Calculated properties

Within r2SCAN, IrPdIn₂ (space group P4/mmm, No. 123) is found to have a unscreened plasma energy of free electrons of 6.57 eV, a least unscreened plasma energy over polarisations of 5.03 eV, a lowest plasmon of 12.13 eV, a plasmonic quality −ε1/ε2 at 633 nm of 0.12, a sunlight absorbed by an opaque piece of 40 % and a daylight through a 10 nm film of 42 %.

RuAg₂Zn₅ (space group I4/mmm, No. 139) was studied in r2SCAN, where its unscreened plasma energy of free electrons equals 4.74 eV, its least unscreened plasma energy over polarisations equals 4.05 eV, its lowest plasmon equals 12.45 eV, its sunlight absorbed by an opaque piece equals 41 %, its daylight through a 10 nm film equals 27 % and its width of hyperbolic range equals 0.00 eV.

Ag4AuGa3 (space group I4/mmm) was studied in r2SCAN, where its unscreened plasma energy of free electrons equals 7.91 eV, its least unscreened plasma energy over polarisations equals 6.86 eV, its lowest plasmon equals 10.05 eV, its plasmonic quality −ε1/ε2 at 633 nm equals 1.7, its sunlight absorbed by an opaque piece equals 18 % and its daylight through a 10 nm film equals 25 %.

Within r2SCAN, La3Mg2Pt3 (space group P63/mcm) is found to have a unscreened plasma energy of free electrons of 2.52 eV, a lowest plasmon of 11.63 eV, a plasmonic quality −ε1/ε2 at 633 nm of 0.49, a sunlight absorbed by an opaque piece of 41 %, a daylight through a 10 nm film of 38 % and a width of hyperbolic range of 0.00 eV.

Mg₂AgIn (space group Pmm2, No. 25) was studied in r2SCAN, where its unscreened plasma energy of free electrons equals 6.59 eV, its least unscreened plasma energy over polarisations equals 5.95 eV, its lowest plasmon equals 10.82 eV, its plasmonic quality −ε1/ε2 at 633 nm equals 0.99, its sunlight absorbed by an opaque piece equals 21 % and its daylight through a 10 nm film equals 17 %.

Hf₂NiRh (space group P2₁/m, No. 11) was studied in r2SCAN, where its unscreened plasma energy of free electrons equals 3.84 eV, its least unscreened plasma energy over polarisations equals 3.36 eV, its lowest plasmon equals 15.06 eV, its plasmonic quality −ε1/ε2 at 633 nm equals 0.07, its sunlight absorbed by an opaque piece equals 41 % and its daylight through a 10 nm film equals 23 %.

Within r2SCAN, Sr₂PdZn₄Ge₃ (space group P4̄m2, No. 115) is found to have a unscreened plasma energy of free electrons of 3.78 eV, a least unscreened plasma energy over polarisations of 2.71 eV, a lowest plasmon of 12.94 eV, a sunlight absorbed by an opaque piece of 47 %, a daylight through a 10 nm film of 21 % and a width of hyperbolic range of 0.00 eV.

Pd₃Ag₃Au₂ (space group Immm, No. 71) was studied in r2SCAN, where its unscreened plasma energy of free electrons equals 5.64 eV, its least unscreened plasma energy over polarisations equals 5.19 eV, its plasmonic quality −ε1/ε2 at 633 nm equals 0.51, its sunlight absorbed by an opaque piece equals 35 %, its daylight through a 10 nm film equals 31 % and its width of hyperbolic range equals 0.00 eV.

Within r2SCAN, Zr₂IrIn (space group P4/mmm, No. 123) is found to have a unscreened plasma energy of free electrons of 3.55 eV, a least unscreened plasma energy over polarisations of 2.29 eV, a lowest plasmon of 13.70 eV, a sunlight absorbed by an opaque piece of 45 %, a daylight through a 10 nm film of 22 % and a width of hyperbolic range of 0.00 eV.

Within r2SCAN+rVV10, Y₄CuTeSe₂ (space group P2/m, No. 10) is found to have a unscreened plasma energy of free electrons of 2.92 eV, a least unscreened plasma energy over polarisations of 2.48 eV, a lowest plasmon of 15.54 eV, a plasmonic quality −ε1/ε2 at 633 nm of 0.06, a sunlight absorbed by an opaque piece of 54 % and a daylight through a 10 nm film of 56 %.

Within r2SCAN+rVV10, NaAg2PtBr8 (space group P2/m) is found to have a unscreened plasma energy of free electrons of 1.34 eV, a least unscreened plasma energy over polarisations of 0.46 eV, a lowest plasmon of 1.01 eV, a width of clear window above plasmon of 0.00 eV, a sunlight absorbed by an opaque piece of 80 % and a daylight through a 10 nm film of 71 %.

Within r2SCAN, HfTaV₂Ge₂ (space group P4mm, No. 99) is found to have a unscreened plasma energy of free electrons of 3.32 eV, a least unscreened plasma energy over polarisations of 2.67 eV, a lowest plasmon of 19.61 eV, a sunlight absorbed by an opaque piece of 43 %, a daylight through a 10 nm film of 21 % and a width of hyperbolic range of 0.00 eV.

Within r2SCAN, YPdIn (space group P6̄2m, No. 189) is found to have a unscreened plasma energy of free electrons of 3.81 eV, a least unscreened plasma energy over polarisations of 2.98 eV, a sunlight absorbed by an opaque piece of 45 %, a daylight through a 10 nm film of 26 % and a mean interband ε2 from 800 to 2500 nm of 27.

Sr₄PdIn₃ (space group Pmm2, No. 25) was studied in r2SCAN, where its unscreened plasma energy of free electrons equals 3.09 eV, its least unscreened plasma energy over polarisations equals 1.46 eV, its lowest plasmon equals 9.96 eV, its plasmonic quality −ε1/ε2 at 633 nm equals 0.62, its sunlight absorbed by an opaque piece equals 43 % and its daylight through a 10 nm film equals 42 %.

Within r2SCAN, Ba₂AlGe₃ (space group Pmm2, No. 25) is found to have a unscreened plasma energy of free electrons of 3.72 eV, a least unscreened plasma energy over polarisations of 2.14 eV, a lowest plasmon of 11.42 eV, a sunlight absorbed by an opaque piece of 52 %, a daylight through a 10 nm film of 32 % and a width of hyperbolic range of 0.00 eV.

Within r2SCAN, Sc₃Au₂In (space group P3̄m1, No. 164) is found to have a unscreened plasma energy of free electrons of 2.91 eV, a least unscreened plasma energy over polarisations of 2.50 eV, a lowest plasmon of 12.06 eV, a sunlight absorbed by an opaque piece of 47 %, a daylight through a 10 nm film of 31 % and a width of hyperbolic range of 0.00 eV.

Mg2Pd5P (space group Pbam) was studied in r2SCAN, where its unscreened plasma energy of free electrons equals 3.53 eV, its least unscreened plasma energy over polarisations equals 3.03 eV, its lowest plasmon equals 16.18 eV, its plasmonic quality −ε1/ε2 at 633 nm equals 0.22, its sunlight absorbed by an opaque piece equals 40 % and its daylight through a 10 nm film equals 22 %.

TmAl₃ (space group Pm3̄m, No. 221) was studied in r2SCAN, where its unscreened plasma energy of free electrons equals 6.15 eV, its lowest plasmon equals 15.40 eV, its sunlight absorbed by an opaque piece equals 39 %, its daylight through a 10 nm film equals 12 % and its mean interband ε2 from 800 to 2500 nm equals 11.

CoBe₂ (space group Cmcm, No. 63) was studied in r2SCAN, where its unscreened plasma energy of free electrons equals 4.90 eV, its least unscreened plasma energy over polarisations equals 3.82 eV, its lowest plasmon equals 22.56 eV, its sunlight absorbed by an opaque piece equals 44 %, its daylight through a 10 nm film equals 24 % and its width of hyperbolic range equals 0.00 eV.

Ca₂Ag₄In₃ (space group Cmce, No. 64) was studied in r2SCAN, where its unscreened plasma energy of free electrons equals 4.68 eV, its least unscreened plasma energy over polarisations equals 4.58 eV, its lowest plasmon equals 10.34 eV, its plasmonic quality −ε1/ε2 at 633 nm equals 1.2, its sunlight absorbed by an opaque piece equals 25 % and its daylight through a 10 nm film equals 34 %.

Tb2Pd2Pb (space group P4/mbm) was studied in r2SCAN, where its unscreened plasma energy of free electrons equals 4.27 eV, its least unscreened plasma energy over polarisations equals 3.61 eV, its lowest plasmon equals 11.23 eV, its sunlight absorbed by an opaque piece equals 42 %, its daylight through a 10 nm film equals 27 % and its width of hyperbolic range equals 0.00 eV.

BaAgInSn2 (space group I-4m2) was studied in r2SCAN, where its unscreened plasma energy of free electrons equals 2.88 eV, its least unscreened plasma energy over polarisations equals 2.59 eV, its lowest plasmon equals 11.01 eV, its sunlight absorbed by an opaque piece equals 44 %, its daylight through a 10 nm film equals 20 % and its width of hyperbolic range equals 0.00 eV.

Within r2SCAN, Y₂Ni₄RhGe₃ (space group P4̄m2, No. 115) is found to have a unscreened plasma energy of free electrons of 4.11 eV, a least unscreened plasma energy over polarisations of 2.57 eV, a lowest plasmon of 15.97 eV, a plasmonic quality −ε1/ε2 at 633 nm of 0.27, a sunlight absorbed by an opaque piece of 40 % and a daylight through a 10 nm film of 30 %.

Within r2SCAN, KCuPaS₄ (space group P2₁/m, No. 11) is found to have a unscreened plasma energy of free electrons of 2.53 eV, a least unscreened plasma energy over polarisations of 0.06 eV, a lowest plasmon of 15.50 eV, an interband onset of 0.74 eV, a sunlight absorbed by an opaque piece of 65 % and a daylight through a 10 nm film of 45 %.

Within r2SCAN, Ca3Hf2ZrAs6 (space group C2/m) is found to have a unscreened plasma energy of free electrons of 2.08 eV, a least unscreened plasma energy over polarisations of 1.76 eV, a lowest plasmon of 16.75 eV, a sunlight absorbed by an opaque piece of 58 %, a daylight through a 10 nm film of 40 % and a width of hyperbolic range of 0.00 eV.

Within r2SCAN, LaIr₆Si₄ (space group P6̄m2, No. 187) is found to have a unscreened plasma energy of free electrons of 2.70 eV, a least unscreened plasma energy over polarisations of 2.39 eV, a sunlight absorbed by an opaque piece of 50 %, a daylight through a 10 nm film of 21 %, a width of hyperbolic range of 0.00 eV and a mean interband ε2 from 800 to 2500 nm of 25.

Within r2SCAN, HfTi7N8 (space group Fm-3m) is found to have a unscreened plasma energy of free electrons of 6.98 eV, a lowest plasmon of 2.77 eV, a width of clear window above plasmon of 0.00 eV, a plasmonic quality −ε1/ε2 at 633 nm of 4.3, a sunlight absorbed by an opaque piece of 22 % and a daylight through a 10 nm film of 72 %.

MnPt₂Au (space group I4/mmm, No. 139) was studied in r2SCAN, where its unscreened plasma energy of free electrons equals 4.48 eV, its least unscreened plasma energy over polarisations equals 3.77 eV, its sunlight absorbed by an opaque piece equals 36 %, its daylight through a 10 nm film equals 13 %, its width of hyperbolic range equals 0.00 eV and its mean interband ε2 from 800 to 2500 nm equals 46.

Within r2SCAN, Zr₁₀Ga₆N (space group P3̄1m, No. 162) is found to have a unscreened plasma energy of free electrons of 2.46 eV, a least unscreened plasma energy over polarisations of 1.90 eV, a lowest plasmon of 16.72 eV, a sunlight absorbed by an opaque piece of 48 %, a daylight through a 10 nm film of 27 % and a width of hyperbolic range of 0.00 eV.

Within r2SCAN, CaAg₈Zn₄ (space group I4/mmm, No. 139) is found to have a unscreened plasma energy of free electrons of 6.66 eV, a least unscreened plasma energy over polarisations of 6.56 eV, a lowest plasmon of 7.60 eV, a plasmonic quality −ε1/ε2 at 633 nm of 1.8, a sunlight absorbed by an opaque piece of 18 % and a daylight through a 10 nm film of 32 %.

CaRu₂As₂ (space group I4/mmm, No. 139) was studied in r2SCAN, where its unscreened plasma energy of free electrons equals 3.82 eV, its least unscreened plasma energy over polarisations equals 3.40 eV, its sunlight absorbed by an opaque piece equals 52 %, its daylight through a 10 nm film equals 27 % and its mean interband ε2 from 800 to 2500 nm equals 14.

TiV₂B (space group Cmcm, No. 63) was studied in r2SCAN, where its unscreened plasma energy of free electrons equals 2.75 eV, its least unscreened plasma energy over polarisations equals 2.35 eV, its lowest plasmon equals 20.86 eV, its sunlight absorbed by an opaque piece equals 42 %, its daylight through a 10 nm film equals 19 % and its width of hyperbolic range equals 0.00 eV.